Crystal	Symmetry	System	Theory	Remark	Result
Na5InO4	C2/m, No. 12	-	DFT (PBEsol)	-	bulk elastic modulus 52 GPa
MgSc2HfN4	P2/m, No. 10	+3% uniaxial deformation along [100], cell otherwise fixed	optB88-vdW	-	theoretical energy gap 0.00 eV
PbSnSeS	Pmm2, No. 25	(100)-plane biaxial strain: +1%	r2SCAN+rVV10+SOC	-	mean atomic volume 27.1 Å3/atom
NbS2Br2	P-1	-	r2SCAN+D3(BJ)	-	formation energy -1.16 eV/atom
Ti3Ru	Immm	-	MACE-MPA-0 (machine-learned potential)	-	mean atomic volume 15.6 Å3/atom
Sc2AgZn	P4/mmm, No. 123	-	HSE06 hybrid DFT	-	near-Fermi-level density of states (DOS, window half-width ≈ 0.2 eV) 0.563 states/eV per atom; average electron speed at the Fermi level 4.336 10⁵ m/s
Zr2Ge	I4/mcm, No. 140	-	DFT-LDA	-	mean atomic volume 19.0 Å3/atom
Li3NbO4 (lithium orthoniobate)	I4/mmm, No. 139	-	r2SCAN meta-GGA	-	lowest optical phonon frequency at Γ (imaginary shown as negative) -149.7 1/cm; one-third of the trace of the high-frequency dielectric tensor 4.509; isotropically averaged refractive index n(λ → ∞) 2.123
RbKBaSnI6	R3, No. 146	-	r2SCAN meta-GGA	-	formation energy -1.58 eV/atom
MnNiCu2	I-4m2, No. 119	-	DFT-LDA	-	magnetization M 1.00 μ_B/atom
Ti3NbMoAl3	P4mm	-	SevenNet-l3i5 (machine-learned potential)	doubtful: it relaxed to a cell whose proportions differ from the given one's by over 8%	formation energy -0.31 eV/atom
Ga4As3Bi	P-43m, No. 215	-	r2SCAN meta-GGA	-	lowest optical phonon frequency at Γ (imaginary shown as negative) 59.57 1/cm
Tl2LiIrCl6	I4/m, No. 87	-	r2SCAN meta-GGA	-	lowest optical phonon frequency at Γ (imaginary shown as negative) -48.43 1/cm; one-third of the trace of the high-frequency dielectric tensor 4.160; isotropically averaged refractive index n(λ → ∞) 2.040
Li2MgCdN2	R3m, No. 160	-	WC	doubtful: it includes the strain energy of another functional's geometry	formation energy -0.34 eV/atom
HgZn5S4Te2	R3, No. 146	under +3% shear between [11-20] and [0001]	DFT-LDA	-	strain energy 1.239 meV/atom; shear stress σ_s 0.596 GPa
InGaSSe2	Cc, No. 9	-	r2SCAN meta-GGA	-	theoretical density 4.056 g/cm3; mean nearest-neighbour (NN) spacing 2.351 angstrom; unit-cell parameter a 10.34 angstrom; b 10.17 angstrom; cell length c 7.520 angstrom; angle between the a and c axes of the conventional cell 129.1 deg
PdTe2	P-3m1	-0.75% uniaxial strain along [0001]	AM05	-	near-Fermi-level density of states (DOS, window half-width ≈ 0.2 eV) 0.495 states/eV per atom; average electron speed at the Fermi level 6.749 10⁵ m/s; strain energy 0.303 meV/atom; uniaxial tensile stress (negative in compression) -0.493 GPa
In3BAl2Sb6	Pmm2, No. 25	-	SevenNet-0 (machine-learned potential)	-	bulk elastic modulus 43 GPa
GeSi6C	R3m, No. 160	at 10 GPa	MS1	-	mean atomic volume 16.8 Å3/atom
TeSe2	C2, No. 5	+1.6% uniaxial deformation along [010], cell otherwise fixed	optB86b-vdW	doubtful: it relaxed to a cell whose proportions differ from the given one's by over 8%; without LO-TO splitting	highest optical phonon frequency at Γ 172 1/cm
Hg2Cd3S2Te3	Imm2, No. 44	-	r2SCAN+SOC	-	mean atomic volume 31.0 Å3/atom
Sr2Sb2O2S3	C2/m, No. 12	(001)-plane biaxial strain: +1.2%	DFT (PBEsol)	without LO-TO splitting	highest optical phonon frequency at Γ 618 1/cm
Sc2SnP	R-3m, No. 166	-	mBEEF	-	mean atomic volume 21.6 Å3/atom
Au2H2SeS	Cm	-	HSE06+D3(BJ)	-	theoretical energy gap 2.53 eV
Rb2HfCl2I4	C2/m, No. 12	-	WC	-	directionally averaged hole effective mass (harmonic mean) 1.352 m₀
cubic dizirconium carbide	-	-	optB88-vdW	doubtful: it includes the strain energy of another functional's geometry	formation energy -0.74 eV/atom
Zn4HfSn3O12	P-1	-	MACE-MPA-0 (machine-learned potential)	-	polycrystalline shear modulus in the Voigt-Reuss-Hill approximation 80.75 GPa; VRH-averaged elastic modulus E 210.0 GPa; Γ-point frequency of the computational cell's topmost phonon branch 703.2 1/cm; isotropic Poisson ratio (VRH) 0.300; longitudinal sound speed in the polycrystalline material 6.295 km/s; polycrystalline shear wave velocity 3.362 km/s
Lu2Pb2O7	Fd-3m	-	DFT (PBEsol)	-	formation energy -2.10 eV/atom
orthorhombic CuGeO3	Pmma	-1% biaxial strain in the (001) plane	optB86b-vdW+U	not the ground state	magnetization M 0.20 μ_B/atom
Ta3Nb4	I4/mmm	+1.5% biaxial strain in the (110) plane	PET-OMat-S (machine-learned potential)	-	lowest optical phonon frequency at Γ (imaginary shown as negative) 28.59 1/cm
TaNiCu2	P4mm, No. 99	-	DFT-LDA	-	formation energy -0.02 eV/atom
TaMoRu3Ir3	P-6m2, No. 187	-	rev-vdW-DF2	-	near-Fermi-level density of states (DOS, window half-width ≈ 0.2 eV) 0.793 states/eV per atom